[r2SCAN+rVV10 with the gap of HSE06, with independent particles] In₅AgTe₈ [#111]: largest principal static electronic refractive index n(0) = 3.05, effective single-oscillator energy = 3.5 eV